Computed values

Within r²SCAN, BaSnTi2O7 [Imma] is found to have a hole eff. mass (directional harmonic avg.) of 0.660 m_0. Within r²SCAN, Ba3AlPO7 [P63mc] (remark: doubtful) is found to have a hole eff. mass (directional harmonic avg.) of 1.398 m_0. ordered HfS1.75Se0.25 [R3m] was studied in GGA-PBEsol (remark: doubtful), where its hole eff. mass (directional harmonic avg.) equals 0.346 m_0. Within LDA, CdInAlO4 [Imma] (+4.5% biaxial strain in the (001) plane, other dimensions held) is found to have a hole eff. mass (directional harmonic avg.) of 2.104 m_0. Within r²SCAN+D3(BJ), MgSn5O6 [P4mm] is found to have a hole eff. mass (directional harmonic avg.) of 1.239 m_0. Within GGA-PBE, Pb4AsTe2Br [P1] (atomic ordering with P1 symmetry) (remark: doubtful: the gap is so narrow that the bands may be inverted) is found to have a hole eff. mass (directional harmonic avg.) of 0.129 m_0. Within revPBE, PbCdTe2 [R3m] is found to have a hole eff. mass (directional harmonic avg.) of 0.595 m_0. Within r²SCAN, LiTaTeO6 [Imma] is found to have a hole eff. mass (directional harmonic avg.) of 1.343 m_0. α-germanium(II) selenide [Pnma] (uniaxial strain ∥ [001]: -1.5%) was studied in rev-vdW-DF2, where its hole eff. mass (directional harmonic avg.) equals 0.300 m_0. YScInN3 [P3m1] was studied in LDA (remark: doubtful), where its hole eff. mass (directional harmonic avg.) equals 0.410 m_0. LaBiAl2O6 [I-42m] (uniaxial strain ∥ [001]: -1%) was studied in GGA-PBEsol (remark: doubtful), where its hole eff. mass (directional harmonic avg.) equals 1.292 m_0. HfZrSnS6 [P3m1] ((0001) plane strained biaxially by +2%) was studied in LDA, where its hole eff. mass (directional harmonic avg.) equals 0.580 m_0. Sr2SnS4 [Ama2] (uniaxial strain ∥ [100]: +2%) was studied in r²SCAN, where its hole eff. mass (directional harmonic avg.) equals 1.109 m_0, its E(ε) − E(0) equals 1.217 meV per atom and its applied uniaxial stress (σ > 0 for tension) equals 0.743 GPa. Li2PdP2O7 [Imma] (+2.25% uniaxial strain along [100]) was studied in GGA-PBE (remark: doubtful), where its hole eff. mass (directional harmonic avg.) equals 1.492 m_0. KNbSe3 [R3m] was studied in r²SCAN, where its hole eff. mass (directional harmonic avg.) equals 0.515 m_0. Within r²SCAN, ordered Cd0.5Mg0.5Te [P3m1] is found to have a hole eff. mass (directional harmonic avg.) of 0.359 m_0.